{"formula": "Ni7Mn", "sg": "Fm-3m, no. 225", "xc": "r2SCAN", "net magnetic moment [μB/atom]": 1.05}
{"formula": "Hg2CeSr", "sg": "P4/mmm, no. 123", "xc": "HSE06", "net magnetic moment [μB/atom]": 0.27}
{"formula": "CoZn", "sg": "Pm-3m", "xc": "HISS", "remark": "doubtful", "net magnetic moment [μB/atom]": 0.92}
{"formula": "SnMnSr2O6", "sg": "I4/m, no. 87", "case": "(001) in-plane biaxial strain of +2.4%", "xc": "HSE06", "net magnetic moment [μB/atom]": 0.30}